Q³ α-cristobalite SiO2(101) surface (4.9 SiOH nm⁻²), band of the Si-O stretch of OH bonded to Si (mixed with the bend of OH bonded to Si; motion of the slab's own bonds; 10 modes per cell) at the reacting site before the step O-H* + MoOCl4 → O-MoOCl3* + HCl, 1.6 nm² cell by PBEsol (remark: not checked against measurements) -> IR intensity per cell from the dynamic dipole normal to the surface 670 km/mol
T-phase (P42/nmc) HfO2 (110) film with 6 layers of metal ions and vacuum on both sides, indexed on a 3.6 × 3.6 × 5.2 Å cell, with 2 × (O replaced by NH) on each face per 26 Å² cell by r2SCAN+rVV10 (remark: not checked against measurements; it may have no barrier to the lower form; only metastable) -> ΔE above the lowest-energy configuration found for the same film 171 meV per cation